DFT results

formula & symmetry & functional & remark & result & experiment \\
\hline
L12 YPd$_{3}$ & - & DFT (r2SCAN) & - & highest phonon frequency 190 cm-1; mean phonon frequency 127 cm-1; Debye temperature of the mean phonon frequency 244 K; widest phonon gap 0 cm-1; zero point energy 23.6 meV/atom; isochoric specific heat at 298 K 0.236 J/(g K) & Debye temperature 312 K (polycrystal, calorimetric, low-temperature specific heat) \\
MgZr(BO$_{3}$)$_{2}$ & R$\bar{3}$ & DFT (r2SCAN) & - & highest phonon frequency 1396 cm-1; highest longitudinal phonon frequency at gamma 1396 cm-1; mean phonon frequency 537 cm-1; Debye temperature of the mean phonon frequency 1030 K; widest phonon gap 263 cm-1; zero point energy 99.8 meV/atom & - \\
CaAg$_{2}$GeSe$_{4}$ & I222 & r2SCAN+rVV10 & has imaginary modes; may be too low, without LO-TO splitting & highest phonon frequency 291 cm-1 & - \\
Sr$_{2}$AlRuO$_{6}$ & Fm$\bar{3}$m & DFT (r2SCAN) & - & highest phonon frequency 825 cm-1; mean phonon frequency 345 cm-1; Debye temperature of the mean phonon frequency 663 K; widest phonon gap 55 cm-1; zero point energy 64.2 meV/atom; isochoric specific heat at 298 K 0.486 J/(g K) & - \\
HfSn$_{2}$ & P6$_{2}$22 & DFT (r2SCAN) & - & highest phonon frequency 192 cm-1; mean phonon frequency 116 cm-1; Debye temperature of the mean phonon frequency 222 K; widest phonon gap 0 cm-1; zero point energy 21.6 meV/atom; isochoric specific heat at 298 K 0.175 J/(g K) & - \\
quartz-type BPO4 & P3121 & DFT (r2SCAN) & - & highest phonon frequency 1305 cm-1; highest longitudinal phonon frequency at gamma 1305 cm-1; mean phonon frequency 641 cm-1; Debye temperature of the mean phonon frequency 1229 K; widest phonon gap 126 cm-1; zero point energy 119.1 meV/atom & - \\
Ca$_{2}$ScCrO$_{6}$ & P2$_{1}$/c & r2SCAN+U & has imaginary modes; may be too low, without LO-TO splitting & highest phonon frequency 771 cm-1 & - \\
Ag$_{2}$Te$_{2}$O$_{7}$ & Imma & DFT (r2SCAN) & has imaginary modes; may be too low, without LO-TO splitting & highest phonon frequency 782 cm-1 & - \\
Cs$_{3}$MnBr$_{5}$ & I4/mcm & r2SCAN+U+rVV10 & - & highest phonon frequency 251 cm-1; highest longitudinal phonon frequency at gamma 250 cm-1; mean phonon frequency 82 cm-1; Debye temperature of the mean phonon frequency 158 K; widest phonon gap 69 cm-1; zero point energy 15.3 meV/atom & - \\
tetragonal palladium oxide & P4$_{2}$/mmc & DFT (r2SCAN) & may be too low, without LO-TO splitting & highest phonon frequency 636 cm-1 & - \\
C$_{6}$H$_{6}$CuN$_{5}$ & Pmmn & r2SCAN+rVV10 & - & highest phonon frequency 3107 cm-1; mean phonon frequency 952 cm-1; Debye temperature of the mean phonon frequency 1826 K; widest phonon gap 804 cm-1; zero point energy 177.0 meV/atom; isochoric specific heat at 298 K 1.10 J/(g K) & - \\
KCrSe2 & R-3m & DFT (r2SCAN) & - & highest phonon frequency 274 cm-1; highest longitudinal phonon frequency at gamma 272 cm-1; mean phonon frequency 157 cm-1; Debye temperature of the mean phonon frequency 301 K; widest phonon gap 0 cm-1; zero point energy 29.2 meV/atom & - \\
HfTiSnO$_{6}$ & P4$_{2}$nm & DFT (r2SCAN) & - & highest phonon frequency 789 cm-1; mean phonon frequency 370 cm-1; Debye temperature of the mean phonon frequency 709 K; widest phonon gap 24 cm-1; zero point energy 68.8 meV/atom; isochoric specific heat at 298 K 0.384 J/(g K) & - \\
RbOH·H$_{2}$O & Cmc2$_{1}$ & DFT (r2SCAN) & - & highest phonon frequency 3705 cm-1; mean phonon frequency 943 cm-1; Debye temperature of the mean phonon frequency 1808 K; widest phonon gap 875 cm-1; zero point energy 175.3 meV/atom; isochoric specific heat at 298 K 0.676 J/(g K) & - \\
ordered Ba$_{0.8}$Ca$_{0.2}$Se & R$\bar{3}$m & r2SCAN+rVV10 & - & highest phonon frequency 226 cm-1; highest longitudinal phonon frequency at gamma 226 cm-1; mean phonon frequency 107 cm-1; Debye temperature of the mean phonon frequency 206 K; widest phonon gap 0 cm-1; zero point energy 20.0 meV/atom & - \\
Ruddlesden-Popper distrontium iridium tetroxide & - & DFT (r2SCAN) & may be too low, without LO-TO splitting & highest phonon frequency 702 cm-1 & - \\
TlCoUS$_{3}$ & Cmcm & DFT (r2SCAN) & - & highest phonon frequency 310 cm-1; mean phonon frequency 162 cm-1; Debye temperature of the mean phonon frequency 311 K; widest phonon gap 62 cm-1; zero point energy 30.1 meV/atom; isochoric specific heat at 298 K 0.234 J/(g K) & - \\
La$_{2}$CoCrO$_{6}$ & R$\bar{3}$ & r2SCAN+U & - & highest phonon frequency 709 cm-1; mean phonon frequency 336 cm-1; Debye temperature of the mean phonon frequency 644 K; widest phonon gap 71 cm-1; zero point energy 62.4 meV/atom; isochoric specific heat at 298 K 0.405 J/(g K) & - \\
potassium lanthanum tetraphosphate & P2$_{1}$ & DFT (r2SCAN) & - & highest phonon frequency 1324 cm-1; highest longitudinal phonon frequency at gamma 1324 cm-1; mean phonon frequency 501 cm-1; Debye temperature of the mean phonon frequency 961 K; widest phonon gap 106 cm-1; zero point energy 93.1 meV/atom & - \\
BiMnWO$_{6}$ & Cc & r2SCAN+U & - & highest phonon frequency 831 cm-1; highest longitudinal phonon frequency at gamma 831 cm-1; mean phonon frequency 343 cm-1; Debye temperature of the mean phonon frequency 658 K; widest phonon gap 73 cm-1; zero point energy 63.8 meV/atom & - \\
LaMgSi$_{2}$ & I4$_{1}$/amd & DFT (r2SCAN) & - & highest phonon frequency 449 cm-1; mean phonon frequency 212 cm-1; Debye temperature of the mean phonon frequency 407 K; widest phonon gap 27 cm-1; zero point energy 39.5 meV/atom; isochoric specific heat at 298 K 0.411 J/(g K) & - \\
CaScO(BO3) & Pnma & DFT (r2SCAN) & - & highest phonon frequency 1373 cm-1; highest longitudinal phonon frequency at gamma 1373 cm-1; mean phonon frequency 469 cm-1; Debye temperature of the mean phonon frequency 899 K; widest phonon gap 276 cm-1; zero point energy 87.2 meV/atom & - \\
MnCo$_{5}$Ga$_{4}$ & P4/mmm & DFT (r2SCAN) & - & highest phonon frequency 304 cm-1; mean phonon frequency 201 cm-1; Debye temperature of the mean phonon frequency 386 K; widest phonon gap 0 cm-1; zero point energy 37.4 meV/atom; isochoric specific heat at 298 K 0.365 J/(g K) & - \\
BaCo$_{2}$(PO$_{4}$)$_{2}$ & R$\bar{3}$ & r2SCAN+U & - & highest phonon frequency 1168 cm-1; mean phonon frequency 447 cm-1; Debye temperature of the mean phonon frequency 857 K; widest phonon gap 304 cm-1; zero point energy 83.1 meV/atom; isochoric specific heat at 298 K 0.500 J/(g K) & - \\